DFT results

Formula	Case	Method	Wiberg bond order from Co to the ligand's O on N	Wiberg bond index between Co and the amine N of the ligand	Lowest Co–OH2 Wiberg bond index	Largest Co–water Wiberg bond order
dication [Co(NH2OH)2(H2O)4]²⁺ in water	octahedral, quartet, ligand bound by 1 O on N and 1 amine N, protonated at O on N and amine N; ligand, in any protonation state: hydroxylamine	ωB97M-V/SMD//B3LYP-D4 with no outer waters	0.23	0.21	0.14	0.16